Task: estimate the PBEsol result for monoclinic Al6 Ga1 In1 Sb8 (space group Cm).
Answer: hole effective mass (harmonic mean over directions) 0.149 mₑ